Calculated properties

| compound | case | functional | remark | solute segregation energy, referenced to a substitutional site in bulk IrAl (negative values favour segregation) [eV] |
|---|---|---|---|---|
| Ta substituting for Al at the Σ3 (112)[1-10] symmetric tilt grain boundary in CsCl-type IrAl | substituting on the most open Al site, one solute atom per 0.88 nm² | r²SCAN | not checked against measurements | -0.94 |